Hf2V3Mn (space group R-3m)
functional: r²SCAN
remark: without LO-TO splitting
top optical phonon: 318 cm⁻¹